compound  symmetry  method  result
C20H26Cl6N6O4Pu  P-1  r²SCAN+rVV10  mean N Bader volume 13.3 Å3; mean H Bader volume 4.3 Å3; mean Pu Bader volume 15.7 Å3; mean C Bader volume 9.9 Å3; mean O Bader volume 18.8 Å3; mean Cl Bader volume 33.4 Å3
Ga₉Ir₃Y₂  Cmcm  DFT-r2SCAN  mean Y Bader volume 15.0 Å3; mean Ir Bader volume 22.6 Å3; mean Ga Bader volume 14.8 Å3
Ag₂NO₃Cl  Pnma  DFT-r2SCAN  mean Ag Bader volume 18.6 Å3; mean N Bader volume 5.4 Å3; mean Cl Bader volume 24.0 Å3; mean O Bader volume 12.5 Å3
IrNi₄Sc  F4̄3m  DFT-r2SCAN  mean Sc Bader volume 9.4 Å3; mean Ni Bader volume 11.4 Å3; mean Ir Bader volume 19.7 Å3
UPaK₂Te₄  P2/m  r²SCAN+rVV10  mean K Bader volume 22.0 Å3; mean Pa Bader volume 24.7 Å3; mean U Bader volume 24.6 Å3; mean Te Bader volume 48.1 Å3
C₁₁H₁₅N₅OS₂  P1̄  r²SCAN+rVV10  mean C Bader volume 8.4 Å3; mean H Bader volume 6.2 Å3; mean O Bader volume 17.1 Å3; mean N Bader volume 14.7 Å3; mean S Bader volume 25.6 Å3
Ir₃NpK₂O₁₂  R3̄m  DFT-r2SCAN  mean K Bader volume 23.6 Å3; mean Np Bader volume 14.1 Å3; mean Ir Bader volume 10.9 Å3; mean O Bader volume 14.5 Å3
K3Ag2Cl6  I4/mmm  r²SCAN+rVV10  mean K Bader volume 22.2 Å3; mean Ag Bader volume 19.5 Å3; mean Cl Bader volume 32.6 Å3